At the r2SCAN on r2SCAN+rVV10 geometries level, one Ar atom in amorphous Hf₂Si₂O₅N₂ network (at one cell's bottleneck, in a ring of 4 Hf, 1 Si and 5 O atoms, centred 1.85 Å from the nearest atom of the undisturbed glass, closest contact Ar to Hf 2.42 Å) (remark: not checked against measurements; a learned potential made the glass; bonds of the glass change) shows an E_a for permeation (highest transition state on the easiest route through the glass vs. the free gas) of 4.69 eV and a migration energy E_m (deepest site to the peak of the lowest-barrier path across the glass) of 3.51 eV. According to r2SCAN, interstitial Pt in magnesia (in the lowest form on its migration path) (remark: not checked against measurements) has a min eig(P_ij), elastic dipole tensor, q = +2, E_F − E_VBM = 0 (positive for expansion) of 15.8 eV, a P_2 (principal elastic dipole components ordered P_1 ≤ P_2 ≤ P_3, positive = expansive), q = +2, E_F = E_VBM of 44.1 eV and a largest principal elastic dipole component, q = +2, Fermi level referenced to and set at the VBM (positive sign for lattice dilation) of 49.8 eV. At the ωB97M-V/SMD//B3LYP-D4 level, cleavage of the Si–C bond of Si(OH)₂F–CH₃, a molecular model of a low-κ organosilicate dielectric, by a pair of HF molecules in water (3 further explicit waters, etchant at 1 mol/L, its parts already together, associative path) (remark: this method missed its lab check) shows a ΔE_el(separated reactants → reactant complex) of -36.6 kJ mol⁻¹, an electronic energy of the first transition state (Si-F bond formation) relative to the separated reactants of -14.0 kJ mol⁻¹, an electronic energy of formation of the first intermediate (adduct) from the isolated reactants of -28.8 kJ mol⁻¹, an electronic energy of the second transition state relative to the separated reactants (Si-F forms and 2 H transfers) of 27.6 kJ/mol, an INT2 (adduct) electronic energy relative to infinitely separated reactants of -46.0 kJ mol⁻¹ and a ΔE_el(TS3, Si–C cleavage + H transfer) vs. separated reactants of 79.8 kJ mol⁻¹. According to r2SCAN, interstitial Na at the C core of the basal 90° Shockley partial in SiC (P63mc) (4H polytype, Burgers vector 1/3⟨1-100⟩, line along ⟨11-20⟩, glide plane (0001), core structure: glide set, with the single-period reconstruction, one defect per 12.3 Å of line) (remark: this method missed its lab check in Si; the clean core has a lower form, which was corrected for) has an E_b to the dislocation (q = +1, E_b > 0 attractive) of 2.13 eV. At the harmonic transition-state theory on optB88-vdW//rev-vdW-DF2 level, the surface dissociation step SiHI₃* + * → SiI₃* + H* on Co/Si-terminated CoSi₂(110) (remark: the same calculation in rev-vdW-DF2 missed its lab check on barriers; it probably has a faster way to split; the saddle is mainly another motion than the bond's breaking) shows a log10 of the forward rate constant in s⁻¹ at 200 °C of 10.3, a log10 of the forward rate constant in s⁻¹ at 300 °C of 10.7, a log10 of the forward rate constant in s⁻¹ at 400 °C of 11.0, a log10(k_rev/s⁻¹) at 300 °C, per site at unit coverages of 1.9 and a log10 of the fraction of gas-phase collisions with the surface that lead to reaction at 300 °C of 0.0. According to harmonic transition-state theory on r2SCAN+rVV10//rev-vdW-DF2, the decomposition of surface-bound N₂H₄ to surface-bound NH₂NH and H on Mo(110) with 7.1 coadsorbed CO per nm² (1.12 nm² cell) (remark: the same calculation in rev-vdW-DF2 missed its lab check on clean surfaces' barriers; any barrier to entering the layer is left out) has a common logarithm of the reaction probability per surface collision from the gas phase at 300 °C, layer blocking not included of 0.0. At the r2SCAN ΔSCF level, an O atom (bonded to 1 Hf at 2.07 Å and 3 Ti at 2.09 to 2.34 Å; 2.9 Å from the defect's centre; 1.3 Å outside the electrode's outer plane that the polarization points towards) at Cl on N's site (0.9 Å into the electrode from the electrode's outer plane that the polarization points towards) in a stack of orthorhombic Hf0.5Zr0.5O2 between TiN(111) electrodes with 5.6 more O per nm² (remark: atoms' shifts narrowly missed their lab check; one small model of the interface; the oxide has a head-to-head domain wall; the shift's zero is unsure by a few tenths of an eV) shows a chemical shift of the O 1s line relative to its mean in defect-free orthorhombic Hf₀.₅Zr₀.₅O₂ 3 to 5.5 Å from the metal of -0.39 eV. According to detailed balance with unit sticking on r2SCAN+rVV10//rev-vdW-DF2, SiF₂ on the Mo/Si-terminated (110) surface of tetragonal MoSi₂ (remark: the same calculation in rev-vdW-DF2 missed its lab check on binding energies) has a log10(k_des/s⁻¹) at 200 °C of -8.7, a log10(k_des/s⁻¹) at 300 °C of -4.4 and a log10(k_des/s⁻¹) at 400 °C of -1.4.